Calculated properties

| formula | symmetry | functional | average volume per atom [Å3/atom] |
|---|---|---|---|
| Hg1 S1 Si1 | #156 | rev-vdW-DF2 | 23.5 |
| Mo1 Pt3 Si5 | #156 | DFT-r2SCAN | 16.3 |